L12 Pt₃Ti (Pm3̄m), Cd atom occupying a Ti lattice site (Cd_Ti), 1 in 8
functional: r²SCAN
lattice parameter a: 3.929 Å
mean distance between the dopant and its 12 nearest neighbours: 2.841 Å
ΔV_atom/V_atom: 0.652 %

Ag₄Au₅Pt (P4/mmm)
functional: PET-OMat-S (machine-learned potential)
cell volume per atom: 18 Å³ per atom

Mg3Zn3S2Te4 (P1), Bi substituting for Mg (next to 2 S and 2 Te), 1 in 9
functional: PBEsol
net spin magnetization integrated over the cell: 0.941 μ_B
maximum spin magnetic moment on a single atom: 0.238 μ_B

AgBaBi (P6₃/mmc), P atom occupying a Bi lattice site (P_Bi), 1 in 8
functional: HSE06
theoretical energy separation between the highest filled and lowest empty states: 0.058 eV

BaFSbSe₂ (P2₁/c), Rb atom occupying a Ba lattice site (Rb_Ba), 1 in 8
functional: HSE06+D3(BJ)
remark: doubtful: it includes the strain energy of another functional's geometry
substitution energy E_sub: 4.4 eV

Cu₄Ga₈Y (C2/m), neutral Cu monovacancy (V_Cu), 26-atom cell, from the pure elements
functional: r²SCAN
ΔE_f: 0.2 eV

AsCdGePSn (P1), S atom occupying an As lattice site (S_As), 1 in 7
functional: HSE06
N(E) within ~0.4 eV of E_F: 0.105 states/eV per atom

C₂CsPtRb (P3m1), (112̄0) face, 11.0 Å film
functional: MS2
EA: 1.0 eV

Y2PtAg (P4/mmm)
functional: PET-OMAD-S (machine-learned potential)
E_form: -0.8 eV/atom

CuIn₂Mn (P4/mmm)
functional: SevenNet-0 (machine-learned potential)
cell volume per atom: 18 Å³ per atom

P₂Sr₂Zn (Ibam)
functional: r²SCAN
cell volume per atom: 25 Å³ per atom

Cs2NH5 (Cm), neutral H vacancy (site 1 of 4), 32-atom cell
functional: mBEEF
theoretical widest gap in the density of states around E_F: 2.303 eV
theoretical energy separation between the highest filled and lowest empty states: 0.485 eV

Ba2GaSnAs (P21/m), (100) surface, 7.5 Å film
functional: HSE06
theoretical VBM–CBM gap: 0.2 eV

Au₄Sc (I4/m)
functional: HISS+SOC
theoretical VBM–CBM gap: 0.0 eV

C₂NNbTi₂ (I4mm)
functional: optB88-vdW
remark: doubtful: it includes the strain energy of another functional's geometry
E_form: -1.2 eV/atom

MoN (P63/mmc)
functional: LDA (VWN)
N(E) within ~0.4 eV of E_F: 0.452 states/eV per atom

Co₃CuNi₂S₈ (R3m)
functional: LDA
N(E) within ~0.4 eV of E_F: 0.534 states/eV per atom

Zr3RuLi2 (P4/mmm)
functional: r2SCAN+SOC
N(E) within ~0.4 eV of E_F: 0.944 states/eV per atom

CrNi₅ (P4/mmm)
functional: optB86b-vdW
magnetic moment per atom: 0.3 Bohr magnetons per atom

MgZrSb2 (P-3m1), (10-10) surface, 14.1 Å film
functional: PBEsol
theoretical VBM–CBM gap: 0.0 eV

PtS₆SeTe (Cm)
functional: HSE06+D3
cell volume per atom: 23 Å³ per atom

TiMn12 (C2/m), neutral Mn vacancy (12-fold site), 26-atom cell
functional: LDA
N(E) within ~0.4 eV of E_F: 1.345 states/eV per atom

HfN₂OZr (I4mm), (100) face, 4.0 Å film
functional: PBEsol
theoretical VBM–CBM gap: 3.0 eV

MgMnHfSe4 (Imma), Bi substituting for Mn, 1 in 4
functional: r²SCAN
remark: doubtful: the moment doesn't fit the electron count, so bands are partly filled on this k-mesh
net spin magnetization integrated over the cell: 5.16 μ_B
maximum spin magnetic moment on a single atom: 4.515 μ_B